r²SCAN on r²SCAN+rVV10 geometries run on polar o-phase (Pca21) ZrO2 (001) film with 6 layers of metal ions and vacuum on both sides, biaxially strained by -1.5%, positive and negative faces capped with OH⁻ and H⁺ respectively, 1 of each per 26 Å² cell, polar axis [001] (remark: not checked against measurements; sensitive to the arrangement of H) finished: ΔE_vac (P+ surface minus P− surface) = -0.48 eV
LDA on r²SCAN+rVV10 geometries run on polar o-phase (Pca21) Hf0.5Zr0.5O2 (011) film with 4 layers of metal ions and vacuum on both sides, polar c axis, layer-by-layer Hf/Zr ordering, OH⁻ and H⁺ adsorbed on the positive and negative faces respectively, each at 1 per 37 Å² (remark: not checked against measurements; sensitive to the arrangement of H) finished: ΔE_vac (P+ surface minus P− surface) = 0.97 eV
PBEsol on r²SCAN+rVV10 geometries run on polar o-phase (Pca21) HfO2 (001) film with 6 layers of metal ions and vacuum on both sides, polar axis along c, uptake of 1 NH3 per face per 26 Å² cell, face polarity as cut (remark: not checked against measurements; the film left that phase as it relaxed, and what it became depends on the search; sensitive to the arrangement of H) finished: ΔE_vac (P+ surface minus P− surface) = 0.00 eV